Calculated properties

Si(100)-(2×1), with one H on each dimer atom versus amorphous SiO2 with 4.1 OH per nm², initial uptake of TiI4 with no inhibitor, precursor at 10 Pa / transition-state theory on rev-vdW-DF2//r2SCAN+rVV10 (no better than guessing on published processes) (remark: this method missed its lab check on sticking probabilities; first steps on ideal surfaces, not a film's selectivity; one patch of a glass that a learned potential made; the limits are for a further step that takes 1 s or no time; the slab has a lower form; this approach missed its lab check on selectivity; uptake on SiO2 may be too low) / lower limit of the log10 uptake rate ratio (H-terminated Si/SiO2) at 250 °C -13.9 / lower limit of the log10 uptake rate ratio (H-terminated Si/SiO2) at 400 °C -10.6 / lower limit of the log10 uptake rate ratio (H-terminated Si/SiO2) at 550 °C -8.5 / upper bound on log₁₀[r_uptake(H-terminated Si)/r_uptake(SiO2)] at T = 250 °C -8.1 / upper bound on log₁₀[r_uptake(H-terminated Si)/r_uptake(SiO2)] at T = 400 °C -6.1 / upper bound on log₁₀[r_uptake(H-terminated Si)/r_uptake(SiO2)] at T = 550 °C -4.8